{"compound": "amorphous SiO2 surface bearing 4.1 OH groups per nm²", "system": "reaction O-H* + Hf(NMe2)4 → O-Hf(NMe2)3* + HNMe2 (Hf(NMe2)4 = tetrakis(dimethylamido)hafnium) at a full inhibitor layer of butyltrihydroxysilane (bound by Si(nBu)(OH)3 + H* → SiC4H11O2* + H2O; 2.8 per nm²), less one molecule per cell,, 1.45 nm² cell, gas at 10 Pa", "method": "transition-state theory on ωB97M-V//r2SCAN+rVV10", "remark": "not checked against measurements; one patch of a glass that a learned potential made; the slab has a lower form; with estimated vibrations", "E_a for desorption of the gaseous product (Arrhenius, 250 °C) [eV]": 0.78, "log10(k_des/s⁻¹) of the gaseous product at 250 °C": 9.3}
{"compound": "OH- and NH-terminated β-Si3N4(0001) (6.0 OH/nm², 6.0 NH/nm²)", "system": "reaction O-H* + MoO2(acac)2 → O-MoO2(acac)* + Hacac (MoO2(acac)2 = bis(acetylacetonato)dioxomolybdenum), 1.50 nm² cell, gas at 10 Pa", "method": "transition-state theory on ωB97M-V//r2SCAN+rVV10", "remark": "not checked against measurements; the slab has a lower form", "E_a for desorption of the gaseous product (Arrhenius, 250 °C) [eV]": 0.58, "log10(k_des/s⁻¹) of the gaseous product at 250 °C": 11.9}